First-principles data

tetragonal lead titanate, substitutional cobalt impurity at the titanium site; HSE (remark: a further charge may be stable; this method missed its lab check); highest stable charge state: 0.00 e; lowest stable charge state q: -2 e
Σ39 (752)[-111] symmetric tilt grain boundary in bcc W; PBEsol + Landauer transport (remark: the same calculation in r2SCAN missed its lab check); ASR (area-specific resistance): 1.23 fΩ m²; mean probability of electron backscattering at the interface: 52.9 %; G/A (Landauer): 0.4291 ×10¹⁵ S/m²
diamond cubic Si [Fd-3m], Zn on Si's site next to interstitial Cu, charge +1, spin 1, about C3v symmetry, nucleus: Zn with 4 Si at 2.27 to 2.56 Å and 1 Cu at 2.34 Å, part of the defect, 2.55 Å from the atom with the most spin; HSE (remark: the ground state is unsure; probably depends on the cell's size); ⁶⁷Zn quadrupolar coupling constant C$_Q$: -44.9 MHz; η$_{EFG}$: 0.00; net unpaired spin inside the atomic Voronoi polyhedron: 0.189 electrons; atomic s spin population ρ$_s$ (PAW sphere): -0.002 electrons; spin-up minus spin-down p occupation in the atom's PAW sphere: 0.079 electrons; d-projected spin magnetization within the atom's PAW sphere: 0.012 electrons
monoclinic HfO2 [P21/c], F on O's site next to interstitial H, on the O site with 3 Hf neighbours at a mean 2.08 Å, net spin 1 μB at charge +1 and 0 μB at charge 0, in a metastable form at charge 0; HSE (remark: one charge is never the lowest (negative U)); (+/0) CTL above the VBM: 5.43 eV; (+/0) CTL below the CBM: 0.29 eV
GaAs (gallium arsenide) [F$\bar{4}$3m], ordered alloy formed by replacing 1 out of every 4 Ga atoms with Al, neutral Ga$_3$AlAs$_4$ supercell, space group P$\bar{4}$3m, uniaxial tension along [111], all other stress components relaxed; r²SCAN; volumetric strain at a tensile strain of 1%: 0.7 %; volumetric strain at a tensile strain of 2.5%: 1.6 %; volumetric strain at a tensile strain of 5%: 3.4 %; volumetric strain at a tensile strain of 7.5%: 5.3 %; volumetric strain at a tensile strain of 10%: 7.3 %; volumetric strain at a tensile strain of 12.5%: 9.4 %
(32$\bar{5}$1) twin interface in hcp Ru; PBEsol + Landauer transport (remark: the same calculation in r2SCAN missed its lab check); ASR (area-specific resistance): 0.517 fΩ m²; mean probability of electron backscattering at the interface: 43.5 %; G/A (Landauer): 0.8414 ×10¹⁵ S/m²
dissociation of adsorbed MoOF$_2$ into adsorbed MoOF and F on Mo(321); harmonic transition-state theory on r²SCAN+rVV10//rev-vdW-DF2 (remark: the same calculation in rev-vdW-DF2 missed its lab check on barriers; no saddle was found on the path); lg(k$_{fwd}$/s⁻¹) at 200 °C: 12.1; lg(k$_{fwd}$/s⁻¹) at 300 °C: 12.4; lg(k$_{fwd}$/s⁻¹) at 400 °C: 12.7; log10 of the site-normalized backward rate constant in s⁻¹ at unit coverages, 300 °C: 5.0
the intrinsic stacking fault on (111) in a random zinc-blende Zn0.75Cd0.25Se alloy, without segregation; PBEsol on r²SCAN geometries (remark: the same calculation in r2SCAN missed its lab check); planar fault energy: 13.3 mJ/m²
NH overlayer on Cu(111), slab area 0.9 × 10⁻¹⁴ cm² per cell; optB88-vdW//rev-vdW-DF2 (remark: the surface itself rearranges; at best metastable in rev-vdW-DF2; may be far too high, as forms that rebuild the surface were set aside); E$_f$ per adsorbate at 10.0 nm⁻² (average, referenced to NH$_3$(g) and H$_2$(g)): 1.15 eV; E$_f$ per adsorbate at 11.1 nm⁻² (average, referenced to NH$_3$(g) and H$_2$(g)): 1.27 eV
electron-induced dipolar dissociation of gaseous Ir(O)H into H⁻ and IrO⁺; ωB97M-V//ωB97X-D3(BJ) (remark: not checked against measurements); thermochemical reaction threshold ΔE(0 K): 11.57 eV
AlN(10-10), with one F on each top Al and one H on each top N, after adsorbing 2.2 HF per nm², periodic surface cell, 0.93 nm² in area; HSE06//r²SCAN+rVV10 (remark: a rebuilt layer, which a real surface needn't reach); ΔE$_{vac}$ vs. the unmodified surface (referenced to the potential deep in the slab): -1.40 eV
gaseous MgMeCl, name: chloro(methyl)magnesium; ωB97X-D3(BJ); Mg Hirshfeld charge: 0.67 e; net Hirshfeld charge on the Me ligand: -0.29 e; Cl Hirshfeld charge: -0.38 e
amorphous SiO$_2$ surface at a coverage of 4.1 OH per nm², Si atom (in a molecule with no bond to the surface; bonded to 3 H and N) of intact adsorbed SiH3(NiPr2), coverage 0.69 × 10¹⁴ cm⁻²; HSE06 ΔSCF on r²SCAN+rVV10 geometries (remark: its lab check passed, but had no case like this; one small patch, and a learned potential made the glass; the surface is metastable, as it has a lower form; at best metastable, as a reacted form is lower); Si 2p3/2 binding energy (referenced to the vacuum level of the adsorbate-free surface, calibrated to one measured line): 106.84 eV; Si 2p3/2 BE shift from the substrate signal: -2.07 eV
one tantalum atom on an unsupported 1H-phase NbS$_2$ monolayer with one sulfur vacancy on the upper side; RPBE on rev-vdW-DF2 geometries (remark: not checked against measurements); ΔE‡ for passage through the sheet from the most stable site: 1.74 eV
gas-phase electron-impact dissociative ionization e + P(O)H$_2$ → PH$_2$⁺ + O + 2e; r²SCAN-D4//ωB97X-D3(BJ) (remark: not checked against measurements); thermochemical reaction threshold ΔE(0 K): 14.92 eV
dissociation of adsorbed Mo(NH$_3$)F$_2$ into adsorbed Mo(NH$_2$)F$_2$ and H on Mo/N-terminated β-Mo$_2$N(001); RPBE//rev-vdW-DF2 (remark: this method puts whole depositions too far uphill); energy of reaction with all species adsorbed separately: -0.35 eV
the gas-phase dissociation MoCp(CO)2(NO)⁺ → MoCp(CO)(NO) + CO⁺; ωB97M-V//ωB97X-D3(BJ) (remark: not checked against measurements; the double hybrid and the other functionals disagree); E$_{diss}$ at 0 K: 8.86 eV
perovskite modification of SrTiO$_3$, (110) film clamped to the lattice of CaRuO3, space group Imm2, pseudocubic axes a ≤ b; GGA-PBEsol (remark: the same calculation in r2SCAN+rVV10 missed its lab check; functionals disagree on whether it's polar; the cell is polar, so this may be a frozen ferroelectric's response; r2SCAN+rVV10 missed a lab check of how strain shifts anatase's soft mode; omits the quantum motion that keeps real SrTiO3 non-polar); frequency of the a-polarised soft phonon: 55 cm-1; frequency of the soft mode polarized along b: 55 cm-1; wavenumber of the soft transverse optical phonon polarised along c: 139 cm-1; relative weight of the soft mode in the phonon part of the permittivity (E ∥ a): 0.34; relative contribution of the soft mode to the lattice dielectric constant along b: 0.35; relative contribution of the soft mode to the lattice dielectric constant along c: 0.77
Ti(OiPr)4 adsorbed on Si0.5Ge0.5(100)-(2×1), with one H on each dimer atom, coverage 0.41 per nm², intact; r²SCAN+rVV10 (remark: not checked against measurements; one random arrangement of the alloy); E$_{ads}$ (negative for stable adsorption): -0.76 eV
gas-phase ion-pair formation e⁻ + IrCp(CO)(CNMe) → Ir(CO)(CNMe)⁺ + Cp⁻ + e⁻, CNMe: methyl isocyanide; r²SCAN-D4//ωB97X-D3(BJ) (remark: not checked against measurements; a ground state's spin is unsure); thermochemical reaction threshold ΔE(0 K): 9.62 eV
amorphous form of InGaZnO$_4$, O atom (bonded to 4 In; 3.46 Å from the defect) at an O vacancy holding one H (charge -1; as H on metal; the missing O was bonded to 1 In, 1 Ga and 2 Zn; nearest metals Ga at 2.0 Å, In at 2.1 Å, Zn at 2.3 Å, Zn at 2.4 Å and In at 3.6 Å); HSE06 on r²SCAN geometries (remark: such values missed their lab check; a learned potential made the glass; it may ionize in a larger cell; metals trap two of the electrons, and in HSE06 such forms are almost never as stable as charge +1; the sign means little, as η is near 1); electric quadrupole coupling constant C_Q of the O-17 nucleus: 1.86 MHz
NbCl$_2$ + F channel of gas-phase NbFCl$_2$ dissociation; ωB97M-V//ωB97X-D3(BJ) (remark: not checked against measurements); bond dissociation energy (BDE) at 0 K: 5.87 eV
gas-phase DEA reaction ZrCl$_2$(OH)$_2$ + e⁻ → ZrCl(OH)$_2$ + Cl⁻; PBE0-D3(BJ)//ωB97X-D3(BJ) (remark: not checked against measurements); thermochemical reaction threshold ΔE(0 K): 1.49 eV
the gas-phase reaction Al(Me-amd)(C2H5)2 → Al(Me-amd)(C2H5)(CH2) + CH3, Me-amd: N,N'-dimethylacetamidinate; a collision-limit estimate on r²SCAN-D4//PBE0-D3(BJ) with Lindemann falloff (remark: not checked against measurements); log10 of an upper bound on the rate constant in s⁻¹ at 300 °C, in 100 Pa of N$_2$: -9.3